IrAl [Pm-3m], randomly placed Al atoms on Ir sites, 11.8 per 100 lattice sites, or 24% of the Ir sites
functional: DFT-PBEsol
remark: a cell changed shape, which a film might not allow
shortest distance from Ir to the nearest Ir: 2.81 Å
shortest distance from Ir to the nearest Al: 2.46 Å
shortest distance from Al to the nearest Al: 2.58 Å

Al₃Ir [P6₃/mmc], chemical (antisite) disorder, LRO parameter 0.75, ordered = 1, random = 0
functional: DFT-PBEsol
remark: the perfect host distorts too; the lattice partly rebuilt itself on relaxing
shortest distance from Ir to the nearest Ir: 2.67 Å
shortest distance from Ir to the nearest Al: 2.34 Å
shortest distance from Al to the nearest Al: 2.47 Å

iridium monosilicide [Pnma], Si randomly substituted for Ir, 3.0 defects per 100 lattice sites, i.e. 6% of the Ir sublattice
functional: DFT-PBEsol
remark: a cell changed shape, which a film might not allow
shortest distance from Ir to the nearest Ir: 2.74 Å
shortest distance from Ir to the nearest Si: 2.27 Å
shortest distance from Si to the nearest Si: 2.43 Å